compound, case, theory, remark, transition-state energy (relative to the separated reactants) [eV], activation barrier (from the adsorbed state) [eV]
amorphous SiO2 surface bearing 4.1 OH groups per nm², "reaction O-H* + Ru(EtCp)2 → O-Ru(EtCp)* + EtCpH (Ru(EtCp)2 = bis(ethylcyclopentadienyl)ruthenium) at a full inhibitor layer of benzotriazole (bound by benzotriazole + OH* → C6H4N3* + H2O; 2.1 per nm²), slab cell with a surface area of 1.45 nm²", optB88-vdW//r2SCAN+rVV10, not checked against measurements; an unconfirmed saddle; one patch of a glass that a learned potential made; the slab has a lower form, 0.98, 2.32